Calculated properties

Q: What does LC-ωPBE give for a Si dangling bond (backed by three Si, a centre of the Pb family) near the interface of Si2N2O/Si(001) interface (0.8 Å into the Si from interface 1, total charge 0, reaction: Si• + HF → Si-F + H) (remark: one path at one site in one model; the released atom ends up bonded, not free; an end point may not be fully relaxed; not checked against measurements)?
A: The ETS − E(DB⁰) − E(HF, gas) is 1.35 eV, the final-state energy on the reaction path, measured from the unreacted neutral dangling bond and isolated HF is -0.78 eV and the reaction energy from isolated reactants to isolated products is 0.43 eV.

Q: What does HSE give for a near-interface Si dangling bond with three O back-bonds at SiO2/Si(110) (4.3 Å into the amorphous SiO2 from interface 2, total charge 0, reaction: Si• + HF → Si-F + H) (remark: one path at one site in one model; the released atom ends up bonded, not free; may include a change elsewhere in the stack; not checked against measurements)?
A: The ETS − E(DB⁰) − E(HF, gas) is 0.60 eV and the reaction energy from isolated reactants to isolated products is -0.96 eV.

Q: What does HISS give for a threefold-coordinated Ga with a dangling bond, bonded to two As and one O, near the interface of Al2O3 on the cation-terminated In0.5Ga0.5As(001) surface (0.5 Å into the In0.5Ga0.5As from interface 2, the lower cation-terminated (001) face of In0.5Ga0.5As against Al2O3, total charge 0, reaction: among the atoms of Ga• + HF, a step that breaks In-As, In-F, Al-O and O-H and forms Ga-F, In-H and Al-F) (remark: one path at one site in one model; a more direct path may be much lower; not checked against measurements)?
A: The ETS − E(DB⁰) − E(HF, gas) is 0.33 eV.

Task: estimate the HSE result for a Ga dangling bond (backed by three N) near the interface of SiO2 on the polar faces of GaN (0.7 Å into the GaN from interface 1, the Ga face, (0001), of GaN against SiO2, total charge 0, reaction: among the atoms of Ga• + HF, a step that breaks Ga-O, Ga-F, Ga-O and O-H and forms Ga-F and H-H) (remark: one path at one site in one model; a more direct path may be much lower; an end point may not be fully relaxed; may include a change elsewhere in the stack; more than one step, with one saddle converged; not checked against measurements).
Answer: ETS − E(DB⁰) − E(HF, gas) 0.36 eV